DFT results

Within DFT-HSE06, Ir on Si's site in α-quartz SiO2 in P3221 (charge -3, spin 1, about C1 symmetry, nucleus: O with 2 Si at 1.58 to 1.68 Å, 3.23 Å from the atom with the most spin) (remark: the ground state is unsure) is found to have a smallest-magnitude principal value of the ¹⁷O hyperfine tensor of -6.86 MHz, a principal component of A(¹⁷O) with the second-largest magnitude of -6.87 MHz, a largest-magnitude principal value of the ¹⁷O hyperfine tensor of -10.4 MHz and a core contribution to the ¹⁷O Fermi contact term of 0.61 MHz.
A P dopant on an O site (P$_{O}$) in m-HfO$_{2}$ (charge +2, spin 1/2, on the O site with 3 Hf at a mean 2.08 Å, about C1 symmetry, nucleus: O with 1 P at 1.69 Å and 3 Hf at 2.20 to 2.26 Å, 1.69 Å from the atom with the most spin) was studied in DFT-HSE06 (remark: this charge is never the stable one), where its smallest-magnitude principal value of the ¹⁷O hyperfine tensor equals -3.63 MHz, its principal component of A(¹⁷O) with the second-largest magnitude equals -5.20 MHz, its largest-magnitude principal value of the ¹⁷O hyperfine tensor equals -37.9 MHz and its core contribution to the ¹⁷O Fermi contact term equals 8.09 MHz.
Within DFT-HSE06, a defect pair of a N dopant on an O site and the H interstitial (N$_{O}$–H$_{i}$) in corundum (Al$_{2}$O$_{3}$) (charge +1, spin 1/2, about C1 symmetry, nucleus: O with 4 Al at 1.86 to 2.00 Å, 2.68 Å from the atom with the most spin) is found to have a smallest-magnitude principal value of the ¹⁷O hyperfine tensor of 0.94 MHz, a principal component of A(¹⁷O) with the second-largest magnitude of 1.00 MHz, a largest-magnitude principal value of the ¹⁷O hyperfine tensor of -18.9 MHz and a core contribution to the ¹⁷O Fermi contact term of 5.25 MHz.